First-principles data

Compound	Case	Functional	Remark	Result
amorphous HfO2 layer between (001)-oriented Ti3AlC electrodes	Ti atom (bonded to 1 H at 1.97 Å, 1 C at 2.16 Å, 1 O at 2.29 Å and 3 Al at 2.64 to 3.20 Å; bonded to the added H; in the electrode's outer plane) at interstitial H (0.9 Å outside the electrode's outer plane) in a stack	LAK ΔSCF on r²SCAN geometries	atoms' shifts narrowly missed their lab check; one small model of the interface; the stack's own moments are left out	Ti 2p3/2 XPS peak position in binding energy (EF = 0, calibrated to one measured peak) 454.35 eV; Ti 2p core-level shift (CLS) referenced to the mean binding energy within the electrode in the absence of the defect 0.18 eV
fluorinated anatase TiO2(101) surface holding 5.2 bridging and 5.2 terminal F per nm²	surface Ti atom (bonded to 2 F and 4 O, and to O of the adsorbate; 1.5 Å below the adsorbate-free surface's top heavy atom) beside intact adsorbed EtOH, surface concentration Γ = 0.86 nm⁻²	PBEsol ΔSCF on r²SCAN+rVV10 geometries	its lab check passed, but had no case like this; its calibration, in a metal, may not carry over; less sure, as electrons probably drifted into a level that the hole pulls down; functionals disagree widely; less sure for a transition metal in a compound	Ti 2p3/2 binding energy (referenced to the vacuum level of the adsorbate-free surface, calibrated to one measured line) 465.23 eV
amorphous SiO2 with 4.1 OH groups/nm²	Ti atom (in a molecule with no bond to the surface; bonded to 4 Br) of intact adsorbed TiBr4, surface concentration Γ = 0.69 nm⁻²	PBEsol ΔSCF on r²SCAN+rVV10 geometries	its lab check passed, but had no case like this; one small patch, and a learned potential made the glass; the surface is metastable, as it has a lower form; its calibration, in a metal, may not carry over; less sure for a transition metal in a compound	Ti 2p3/2 binding energy (referenced to the vacuum level of the adsorbate-free surface, calibrated to one measured line) 463.05 eV
amorphous Al2O3 between Mo(110) electrodes with 6.2 more O per nm²	added Ti atom (bonded to 4 O at 1.87 to 2.00 Å and 2 Mo at 3.02 to 3.37 Å; 2.3 Å into the amorphous Al2O3 from the electrode's outer plane) at Ti on Al's site (2.3 Å into the amorphous Al2O3 from the electrode's outer plane) in a stack	PBEsol ΔSCF on r²SCAN geometries	atoms' shifts narrowly missed their lab check; one small model of the interface; the stack has a lower, rebuilt form; includes a wider rearrangement of the stack; atoms move off their sites; a final state screened by an electron from the metal, up to 1 eV under the poorly screened one; the oxide's binding energies are probably too high	Ti 2p3/2 XPS peak position in binding energy (EF = 0, calibrated to one measured peak) 456.12 eV
bare C54-TiSi2(001)	surface Ti atom (bonded to 7 Si, and to O of the adsorbate; level with the adsorbate-free surface's top heavy atom) beside intact adsorbed HCHO, coverage 0.64 per nm²	r²SCAN ΔSCF on r²SCAN+rVV10 geometries	its lab check passed, but had no case like this; the thin slab distorts; the surface is metastable, as it has a lower form; its calibration, in a metal, may not carry over	BE(Ti 2p3/2) relative to the Fermi edge with single-line experimental calibration 453.93 eV
clean Ti(0001) surface	surface Ti atom (bonded to 9 Ti, and to O of the adsorbate; level with the adsorbate-free surface's top heavy atom) beside reacted iPrOH (split into C3H7O (on Ti) and H (on Ti)), surface concentration Γ = 0.84 nm⁻²	PBEsol ΔSCF on r²SCAN+rVV10 geometries	its lab check passed, but had no case like this; other products may be lower	BE(Ti 2p3/2) relative to the Fermi edge with single-line experimental calibration 453.82 eV; Ti 2p3/2 BE shift from the substrate signal 0.09 eV
monoclinic ZrO2(010) between TiN(001) electrodes with 5.5 more O per nm²	Ti atom (bonded to 1 O at 1.96 Å, 5 N at 2.02 to 2.35 Å and 1 F at 2.08 Å; bonded to the added F; in the electrode's outer plane) at F on O's site (2.0 Å into the monoclinic ZrO2(010) from the electrode's outer plane) in a stack	LAK ΔSCF on r²SCAN geometries	atoms' shifts narrowly missed their lab check; one small model of the interface	Ti 2p3/2 XPS peak position in binding energy (EF = 0, calibrated to one measured peak) 456.09 eV; Ti 2p core-level shift (CLS) referenced to the mean binding energy within the electrode in the absence of the defect 1.17 eV
clean (100) surface of TiN	surface Ti atom (bonded to 5 N, and to N of the adsorbate; 0.1 Å below the adsorbate-free surface's top heavy atom; one of 2 alike) beside the adsorbed product of the step Zr(NEtMe)4 → Zr(NEtMe)3* + NEtMe*, surface concentration Γ = 0.86 nm⁻²	r²SCAN ΔSCF on r²SCAN+rVV10 geometries	its lab check passed, but had no case like this; its calibration, in a metal, may not carry over; the product may have lower forms	BE(Ti 2p3/2) relative to the Fermi edge with single-line experimental calibration 454.68 eV
clean Si-Co-Si trilayer-terminated CoSi2(111)	Ti atom (in Br3Ti; bonded to 3 Br, and to 4 Si and 3 Co of the surface) of reacted TiBr4 (split into Br3Ti (on Co and Si) and Br (on Co and Si)), surface concentration Γ = 0.91 nm⁻²	PBEsol ΔSCF on r²SCAN+rVV10 geometries	its lab check passed, but had no case like this; its calibration, in a metal, may not carry over; other products may be lower; less sure for a transition metal in a compound	BE(Ti 2p3/2) relative to the Fermi edge with single-line experimental calibration 454.64 eV
monoclinic HfO2(010) between TiN(001) electrodes with 7.5 more O per nm²	Ti atom (bonded to 5 N at 2.02 to 2.17 Å and 1 O at 2.15 Å; bonded to the added O; 4.4 Å into the electrode from the electrode's other outer plane) at O on N's site (4.4 Å into the electrode from the electrode's outer plane) in a stack	LAK ΔSCF on r²SCAN geometries	atoms' shifts narrowly missed their lab check; one small model of the interface	Ti 2p3/2 XPS peak position in binding energy (EF = 0, calibrated to one measured peak) 455.20 eV; Ti 2p core-level shift (CLS) referenced to the mean binding energy within the electrode in the absence of the defect 0.18 eV